DFT results

* cubic zinc(II) selenide, P-on-Se substitution, 1×10²⁰ cm⁻³ of defects in the -1 charge state, neglecting phonon-carrier scattering: r2SCAN + T-matrix and Boltzmann transport (remark: this method missed its lab check on dopants that give free carriers; the defect's scattering is probably a little low) average phonon-defect relaxation rate 1/τ at 0.5 THz, force-constant change only 0.0014 ns⁻¹, average phonon-defect relaxation rate 1/τ at 1 THz, force-constant change only 0.052 ns⁻¹, average phonon-defect relaxation rate 1/τ at 1.5 THz, force-constant change only 1.3 ns⁻¹, average phonon-defect relaxation rate 1/τ at 2 THz, force-constant change only 12 ns⁻¹, average phonon-defect relaxation rate 1/τ at 3 THz, force-constant change only 11 ns⁻¹
* a-InGaZnO (In:Ga:Zn = 3:1:2), O atom (of those within 4 Å) whose 1s level changes most at an O vacancy (charge +2): HSE06 ΔSCF on r2SCAN geometries (remark: not checked against measurements; a learned potential made the glass; without the cell's charged background, about 0.2 eV higher per unit of positive charge; some sites aren't minima in HSE06; some sites include a lasting rearrangement of the glass) O 1s XPS binding-energy shift from the element's mean in the defect-free film (29-site average) 0.44 eV, XPS binding-energy shift of O 1s from the oxygen average in the defect-free film (lowest value among 29 sites) -0.46 eV, ΔBE(O 1s) relative to the O mean in the defect-free film (max of 29 sites) 1.27 eV, O 1s ⟨ΔEb⟩ over the 6 sites with bonds to 2 In, 1 Ga and 1 Zn (zero at the mean O binding energy of the film without defects) 0.60 eV, average O 1s BE shift for the 5 sites with 2 In and 2 Zn nearest neighbors (vs. the O mean in the defect-free film) 0.52 eV
* a-GaZnO (Ga:Zn = 2:1), O atom (bonded to 3 Ga; 2.78 Å from the defect) at interstitial H (charge -1; as H on metal; nearest metals Ga at 1.6 Å, Ga at 2.7 Å, Zn at 2.8 Å, Zn at 3.0 Å and Ga at 3.0 Å): r²SCAN (remark: such values missed their lab check; a learned potential made the glass; usually not the lowest form at this charge; includes a lasting rearrangement of the glass) oxygen-17 quadrupolar coupling C_Q 4.22 MHz, quadrupolar asymmetry parameter ηQ 0.33
* wurtzite zinc(II) oxide [P63mc], defect pair of an Ag-on-Zn substitution and Li in an interstitial position, charge +1, spin 1/2, about Cs symmetry, nucleus: O with 1 Li at 1.83 Å, 3 Zn at 1.98 to 2.03 Å and 1 Ag at 2.38 Å, 2.38 Å from the atom with the most spin, mean of 2 alike: r2SCAN on HSE06 geometries oxygen-17 quadrupole coupling constant (QCC) 1.33 MHz, Voronoi spin population of the atom 0.076 electrons
* wurtzite gallium(III) nitride [P63mc], defect pair of a Fe-on-Ga substitution and an In-on-Ga substitution, charge 0, spin 5/2, about Cs symmetry, nucleus: Ga with 4 N at 1.94 to 1.95 Å, 3.24 Å from the atom with the most spin, mean of 2 alike: HSE (remark: the isotropic part lacks core polarization) A_iso(⁶⁹Ga) 6.21 MHz, axial hyperfine coupling constant b of ⁶⁹Ga (with A∥ = a + 2b) 0.91 MHz
* Pd-doped stepped Mo(321) (one dopant atom on the Mo site 0.7 Å below the surface): rev-vdW-DF2 z(Pd) − z(top atoms of clean surface) -0.71 Å, Pd offset from the lattice site 0.05 Å, nearest-neighbor Pd–Mo distance 2.66 Å, Bader charge on Pd -0.75 e, largest atomic displacement in the host lattice 0.13 Å
* hexagonal zinc(II) sulfide [P63mc], WZ, [2-1-10] tension, other σij = 0: r²SCAN ΔV/V0 at 1% tensile strain 0.4 %, ΔV/V0 at 2.5% tensile strain 1.0 %, ΔV/V0 at 5% tensile strain 1.9 %, ΔV/V0 at 7.5% tensile strain 2.6 %, ΔV/V0 at 10% tensile strain 3.3 %, ΔV/V0 at 12.5% tensile strain 3.8 %
* HfO2(-111) in its monoclinic phase, terminated by 2.3 terminal and 2.3 bridging OH per square nanometre, with HF then added at 6.1 per square nanometre, recoil ejection of H2O from the surface, outward-normal kick to the whole H2O, not covalently bound to the surface, O topmost, 1.31 nm² surface cell at 0 K: PBEsol on r2SCAN geometries (remark: not checked against measurements) frozen-fragment dissociation energy for loss of neutral H2O 0.96 eV